| compound | space group | case | lab value | method | remark | ΔEf [eV] |
|---|---|---|---|---|---|---|
| tetragonal RuNiAgAl2 | I4mm | neutral Al on the Ru site (Al_{Ru}), 25-atom cell, from the pure elements | - | GGA-PBE | - | -0.31 |
| monoclinic Mo2S3Se | Pm | neutral vacant Se site (Va_{Se}), 36-atom cell, from the pure elements | - | r²SCAN+D3(BJ) | - | 2.75 |
| alpha-Si3N4 | P31c | neutral vacant N site (Va_{N}) (site 3 of 4), 28-atom cell, N-rich | - | LDA | doubtful: it includes the strain energy of another functional's geometry | 6.23 |
| monoclinic FeCo2NiB2 | Cm | neutral vacant Fe site (Va_{Fe}), 36-atom cell, from the pure elements | - | r²SCAN | doubtful: it includes the strain energy of another functional's geometry | 1.45 |
| ZrS2 | - | neutral vacant Zr site (Va_{Zr}) in a sheet, 36-atom cell, Zr-rich | - | MACE-MPA-0 (machine-learned potential) | - | 6.54 |
| Pt | Fm-3m | neutral Pt vacancy, 27-atom cell, from the pure elements | Pt (Fm-3m): vacancy formation energy = 1.51 eV (monovacancy formation enthalpy) | r²SCAN | - | 0.55 |
| trigonal InGa2Al3N6 | P3m1 | neutral vacant N site (Va_{N}) (site 4 of 6), 36-atom cell, from the pure elements | - | GGA-PBE | - | 2.87 |
| tetragonal Al4SbAs3 | P-42m | neutral Al on the As site (Al_{As}) (site 2 of 2), under +1.5% of biaxial strain in the (001) plane, 64-atom cell, from the pure elements | - | r²SCAN+D4 | doubtful: it includes the strain energy of another functional's geometry | 3.51 |
| monoclinic SiGe5N8 | Pm | neutral vacant Ge site (Va_{Ge}) (site 2 of 5), 28-atom cell, from the pure elements | - | r²SCAN | doubtful: it includes the strain energy of another functional's geometry | 9.26 |
| trigonal HfPtSe4 | P-3m1 | neutral Cu interstitial (Cu_{i}), 24-atom cell, from the pure elements | - | LDA | doubtful: it includes the strain energy of another functional's geometry | 0.23 |
| HfNBr | - | neutral vacant Hf site (Va_{Hf}) in a sheet, 24-atom cell, from the pure elements | - | PW91 | doubtful: it includes the strain energy of another functional's geometry | 11.93 |
| CdMg4S5 | Cm | neutral S vacancy (site 4 of 5), 30-atom cell, from the pure elements | - | PET-OMat-S (machine-learned potential) | - | 3.60 |